Ga4Al3N5P2 (Cm), neutral Ga vacancy (site 2 of 4), 28-atom cell, from the pure elements | HSE06 (remark: doubtful: it includes the strain energy of another functional's geometry) | defect formation enthalpy ΔHf: 6.34 eV
rhombohedral sodium cadmium tin chloride Na2CdSnCl6 (R3), neutral copper in an interstitial position, pure-element reservoirs, 30-atom supercell | PBEsol | defect formation enthalpy ΔHf: 2.07 eV
rhombohedral silver aluminum selenide AgAlSe2 (R-3m), neutral missing selenium atom, pure-element reservoirs, 28-atom supercell | r2SCAN | defect formation enthalpy ΔHf: 2.68 eV
ZrFe12 (Immm), neutral N interstitial, 26-atom cell, Fe-rich | r2SCAN | defect formation enthalpy ΔHf: -1.87 eV